Calculated properties

Calculations on substitutional Pt in cubic carbon (No. 227) (total magnetic moment 3 μB for q = -1 and 2 μB for q = -2) with r²SCAN (remark: one charge would lose its carrier to a band; this method missed its lab check) yield a (2−/−) double acceptor level above the valence band of 4.71 eV and a (2−/−) double acceptor level below the conduction band of -0.35 eV.
With HSE, we obtain for the C-P pair (C(Si)–P(Si)) in 4H-carborundum (No. 186) (kk configuration on Si sites, total magnetic moment 1 μ_B for q = 0 and 0 μ_B for q = -1) (remark: one charge is never the lowest (negative U)) an acceptor ionization energy (−/0) of 2.94 eV and a (−/0) acceptor level below the conduction band of 0.20 eV.
Calculations on a Rh-on-Al substitution in hexagonal Ti₂AlC (No. 194) with r²SCAN (remark: not checked against measurements) yield a heat of solution of rhodium (references: bulk Rh and bulk Al) of 0.61 eV.
Calculations on polar orthorhombic Hf₀.₅Zr₀.₅O₂ with Ti substituting for 12.5% of the cations ((111) epitaxial film, -2% biaxial strain, alloy modeled by one Hf₁₄Zr₁₄Ti₄O₆₄ SQS, polarization reversal of 32 formula units along the lowest path found without constraints) with r2SCAN+rVV10 (remark: not checked against measurements) yield an activation barrier for ferroelectric switching of 19.8 meV per formula unit.
Calculations on a Ga atom (bonded to 4 O; 3.01 Å from the defect) at an O vacancy (charge +2; the missing O was bonded to 3 Ga; nearest metals Ga at 1.5 Å, Ga at 2.0 Å, Ga at 2.8 Å, Ga at 3.0 Å and Ga at 3.4 Å) in amorphous Ga-Zn oxide (Ga:Zn = 5:1) with r²SCAN (remark: not checked against measurements; a learned potential made the glass; without the cell's charged background, about 0.2 eV higher per unit of positive charge; with the core hole its sign may differ) yield an initial-state contribution to the Ga 1s binding energy shift from the average over Ga atoms in the defect-free film of -0.26 eV and an initial-state ΔBE(Ga 1s) vs. the same atom without the defect of -0.27 eV.
Calculations on an O atom (bonded to 3 Ga at 1.82 to 1.99 Å) in non-crystalline In-Ga oxide of metal composition In:Ga = 1:5 (non-defective cell, melt-quench realization 6) with HSE06 on r2SCAN geometries (remark: such values missed their lab check; a learned potential made the glass) yield a ¹⁷O quadrupole coupling C_Q (eQV_zz/h) of 5.59 MHz.
Calculations on the reaction Ru(chd)(CO)3* → Ru(chd)(CO)2* + CO* on Ru(10-11) (chd: 1,3-cyclohexadiene) with rev-vdW-DF2 (remark: this method missed its lab check; no saddle, as the path falls straight to the products) yield an activation energy along the proposed path, from the adsorbed reactant of 0.17 eV and an E_max(proposed path) − E(gas-phase reactant) of -4.31 eV.
With HSE, we obtain for an Al atom (bonded to 4 O at 1.76 to 2.19 Å and 1 S at 2.16 Å; bonded to the added S; 3.1 Å into the amorphous Al2O3 from the interface) at an O vacancy with added S (charge 0; 5.3 Å into the amorphous Al2O3 from the interface) in a stack of non-crystalline Al₂O₃ layer over a non-crystalline InGaZnO₄ underlayer (remark: one small model of the interface) an aluminum partial atomic charge (IAO scheme, ground state) of 1.15 e.
With RPBE//r2SCAN+rVV10, we obtain for the etch step (*Ge)2GeF2 + H2O(g) → (*Ge)GeF2(OH) + *GeH (H2O breaking the Ge-Ge back bond; once the site has reacted with 1 F2) on Ge(111), with one F on each top Ge atom (1.25 nm² cell) (remark: not checked against measurements; an adsorbed atom starts beneath the surface) an initial-state adsorption energy E_ad (negative for binding) of -0.08 eV, an E_rxn (product minus isolated reactants) of 0.66 eV and a reaction energy E_rxn of product formation at the best site located, referenced to infinitely separated reactants of 0.55 eV.
With HSE, we obtain for a N-on-O substitution in ordered Hf₀.₅Zr₀.₅O₂ (No. 7) (Hf2Zr2-coordinated O site (⟨d⟩ 2.19 Å), then after e⁻ capture a Hf2Zr2-coordinated O site (⟨d⟩ 2.19 Å), net magnetization 0 μB at charge +5, 1 μB at charge +4, charge +4 in a metastable form) (remark: it has rearranged away from the named sites; one charge is never the lowest (negative U); an unsure charge correction; a lower structure may be missing) a configuration coordinate displacement ΔQ for the +5/+4 transition of 5.35 amu^½ Å and a maximum atomic displacement between charge states +5 and +4 of 0.32 Å.
Calculations on tantalum substituting for nickel at the Σ9 (221)[1-10] symmetric tilt grain boundary in CsCl-type NiAl (Ni substitutional site, 2.8 Å off the boundary plane, 1 solute/0.74 nm²) with r²SCAN (remark: not checked against measurements) yield a segregation energy from substitutional solution in the NiAl bulk (negative when the solute is bound) of -0.36 eV.
Calculations on a Rh-on-Mo substitution in orthorhombic molybdenum mononitride (No. 62) (Δμ_i ≤ 0 and vacancy E_f ≥ 0 as the only bounds on the rich limits, no limits from other compounds) with PBEsol on r2SCAN geometries (remark: not checked against measurements; the perfect host can distort, which makes this less sure) yield a defect formation energy of dissolved Rh, Mo-rich chemical potentials, bulk Rh reference of 2.38 eV and a defect formation energy of dissolved Rh, N-rich chemical potentials, bulk Rh reference of 1.31 eV.
With DD-PBE0 on HSE06 geometries, we obtain for a Mg-on-Ge substitution in hexagonal germanium oxide (charge +2, spin 2, about C1 symmetry, nucleus: Mg with 5 O at 2.00 to 2.24 Å, part of the defect, 3.42 Å from the atom with the most spin) (remark: a lower, rearranged state exists; the ground state is unsure; the isotropic part lacks core polarization) a ²⁵Mg Fermi contact term a_iso of 2.29 MHz and a b(²⁵Mg) = (A∥ − a)/2 of 0.05 MHz.
Calculations on La-for-Ta substitution in the TiN(001)/a-Ta₂O₅/TiN(001) stack (excess O: 5.2 nm⁻²) (2.9 Å from the terminating plane of the electrode at interface 1, local bonding 1 N + 6 O, density per area 8.6×10¹³ cm⁻²) with GGA-PBEsol (remark: one site in one model; includes a wider rearrangement of the stack; not checked against measurements) yield a formation energy at the electrode's Fermi level (against double hcp La and bcc Ta) of -1.34 eV.
Calculations on an O atom (bonded to N and Si of the surface; accepting an H bond from O) of adsorbed atomic O on β-Si₃N₄(0001) surface with 6.0 OH and 6.0 NH groups per nm² (0.67 nm⁻² coverage) with r2SCAN on r2SCAN+rVV10 geometries (remark: the surface is metastable, as it has a lower form; a bond of the surface opens; less sure, as electrons probably drifted into a level that the hole pulls down) yield a q_Bader(O) with the core hole (hole charge included) of -0.59 e and a Bader electrons gained by the adsorbate upon core-hole creation (overestimates the charge transfer) of 0.58.
With HISS, we obtain for an O vacancy with added 2 F near the interface of SiO2 on Si0.75Ge0.25(001) strained to Si (0.3 Å from interface 1 on the Si₀.₇₅Ge₀.₂₅ side) (remark: one site in one model; one charge is only metastable; includes a wider rearrangement of the stack; the same calculation in HSE06 missed its lab check) a +2/0 trap level above the Si₀.₇₅Ge₀.₂₅ valence band edge of -0.61 eV and a +1/0 trap level above the Si₀.₇₅Ge₀.₂₅ valence band edge of -1.28 eV.